At the r2SCAN ΔSCF level, H in an interstitial position paired with Sn at the Hf position in monoclinic HfO₂ [P2₁/c] (charge -1, atom: Hf with 7 O at 2.06 to 2.31 Å and 1 H at 2.08 Å, 2.1 Å from the defect) (remark: such values missed their lab check, which had only other elements; the frozen core may make Hf's shifts 10 to 20% too large) shows a core-level Hf 4f binding-energy shift (relative to the perfect crystal) of -0.47 eV, an initial-state part of the Hf 4f shift (relative to the perfect crystal) of -0.31 eV and a final-state (screening) part of the Hf 4f shift (relative to the perfect crystal) of -0.16 eV.
At the HSE06 ΔSCF level, a Hf atom (bonded to 7 O at 2.04 to 2.48 Å; 2.5 Å from the defect's centre; 1.5 Å into the monoclinic HfO2 from the interface) at an O vacancy (charge +2; 0.2 Å into the monoclinic HfO2 from the interface) in a stack of m-phase HfO₂(001) on an amorphous SiO₂ layer (remark: atoms' shifts narrowly missed their lab check; one small model of the interface; includes a wider rearrangement of the stack; atoms move off their sites; the defect has rebonded away from its first site; not converged with the cell's size; the frozen core made Hf's shifts 21% too large in test molecules) shows a core-level Hf 4f binding-energy shift (relative to the same atom without the defect) of 0.75 eV.